{"compound": "tetragonal RhMn2Ti", "space_group": "P4mm", "method": "r2SCAN meta-GGA", "density [g/cm³]": 7.42, "energy above competing phases [meV/atom]": 40, "cohesive energy [eV/atom]": 4.56, "states at Fermi level [per eV per atom]": 0.49}
{"compound": "orthorhombic Si2BAs", "space_group": "C222", "method": "r2SCAN meta-GGA", "density [g/cm³]": 3.63, "energy above competing phases [meV/atom]": 31, "states at Fermi level [per eV per atom]": 0.02}
{"compound": "trigonal MoGaZn2O5", "space_group": "P3m1", "method": "r2SCAN+U", "density [g/cm³]": 6.04, "energy above competing phases [meV/atom]": 23}
{"compound": "Fe3TaO7", "space_group": "C2/m", "method": "r2SCAN+U+rVV10", "density [g/cm³]": 5.26}
{"compound": "triclinic V2RuO5", "space_group": "P1", "method": "r2SCAN+U", "density [g/cm³]": 5.68, "energy above competing phases [meV/atom]": 45}
{"compound": "CeMnFeB6", "space_group": "Imm2", "method": "r2SCAN meta-GGA", "density [g/cm³]": 6.36, "energy above competing phases [meV/atom]": 5, "cohesive energy [eV/atom]": 5.98, "states at Fermi level [per eV per atom]": 0.26}
{"compound": "GeTaSe4", "space_group": "P21", "method": "r2SCAN+rVV10", "density [g/cm³]": 6.83, "cohesive energy [eV/atom]": 4.42}
{"compound": "trigonal K5RbSi6B18", "space_group": "P3m1", "method": "r2SCAN meta-GGA", "density [g/cm³]": 2.73, "energy above competing phases [meV/atom]": 32, "cohesive energy [eV/atom]": 4.90}
{"compound": "Cu3RuO5", "space_group": "P2/m", "method": "r2SCAN meta-GGA", "density [g/cm³]": 6.40, "energy above competing phases [meV/atom]": 40, "cohesive energy [eV/atom]": 4.45, "states at Fermi level [per eV per atom]": 0.16}
{"compound": "CuAlSn2P4", "space_group": "I-42m", "method": "r2SCAN+rVV10", "density [g/cm³]": 4.30, "cohesive energy [eV/atom]": 3.90}
{"compound": "CsVF3", "space_group": "P63mc", "method": "r2SCAN+U", "density [g/cm³]": 4.78, "energy above competing phases [meV/atom]": -16}
{"compound": "Ba3Ca2O5", "space_group": "P4", "method": "r2SCAN meta-GGA", "density [g/cm³]": 4.97, "energy above competing phases [meV/atom]": 107, "cohesive energy [eV/atom]": 5.28}
{"compound": "monoclinic La2SrGeO6", "space_group": "P21/c", "system": "no spin", "method": "r2SCAN+U", "density [g/cm³]": 6.40}
{"compound": "trigonal V2PdS6", "space_group": "P-31m", "method": "r2SCAN meta-GGA", "density [g/cm³]": 3.84, "energy above competing phases [meV/atom]": 113, "cohesive energy [eV/atom]": 4.16, "states at Fermi level [per eV per atom]": 0.12}
{"compound": "orthorhombic HfZn3O5", "space_group": "Pbcm", "method": "r2SCAN meta-GGA", "density [g/cm³]": 6.96, "energy above competing phases [meV/atom]": 143, "cohesive energy [eV/atom]": 4.99}
{"compound": "rock-salt LaO", "space_group": "Fm-3m", "method": "r2SCAN meta-GGA", "density [g/cm³]": 7.54, "cohesive energy [eV/atom]": 6.44, "states at Fermi level [per eV per atom]": 0.52}
{"compound": "Ni2Sb2Te5", "space_group": "P3", "method": "r2SCAN+rVV10", "density [g/cm³]": 6.81, "energy above competing phases [meV/atom]": 52, "cohesive energy [eV/atom]": 3.26, "states at Fermi level [per eV per atom]": 0.37}
{"compound": "rhombohedral TiMnNi2O6", "space_group": "R3", "method": "r2SCAN+U", "density [g/cm³]": 5.40, "energy above competing phases [meV/atom]": 47}
{"compound": "cubic MoSc2N4", "space_group": "Fd-3m", "method": "r2SCAN meta-GGA", "density [g/cm³]": 4.73, "energy above competing phases [meV/atom]": 120, "cohesive energy [eV/atom]": 6.01}
{"compound": "monoclinic VAuCl6", "space_group": "P21/c", "method": "r2SCAN+U+rVV10", "density [g/cm³]": 3.92, "energy above competing phases [meV/atom]": 6}
{"compound": "Ta2Au2Ge", "space_group": "I4/mmm", "method": "r2SCAN meta-GGA", "density [g/cm³]": 16.26, "energy above competing phases [meV/atom]": 188, "cohesive energy [eV/atom]": 5.38, "states at Fermi level [per eV per atom]": 0.59}
{"compound": "trigonal GeTaS4", "space_group": "P3m1", "method": "r2SCAN+rVV10", "density [g/cm³]": 5.36, "energy above competing phases [meV/atom]": 63, "cohesive energy [eV/atom]": 4.86, "states at Fermi level [per eV per atom]": 0.30}
{"compound": "Ca3Sc", "space_group": "I-43m", "method": "r2SCAN meta-GGA", "density [g/cm³]": 1.81, "energy above competing phases [meV/atom]": 133, "cohesive energy [eV/atom]": 2.44, "states at Fermi level [per eV per atom]": 0.86}
{"compound": "Ru6W4O27", "space_group": "C2/m", "method": "r2SCAN+U", "density [g/cm³]": 3.81, "energy above competing phases [meV/atom]": 181, "states at Fermi level [per eV per atom]": 0.12}